{"formula": "MgCd2O3", "sg": "C2/m", "case": "(131) surface", "xc": "the study of adsorption in HSE06 (starting from r²SCAN's structures)", "remark": "at this coverage", "ΔE_H* (HSE06) [eV]": -0.21}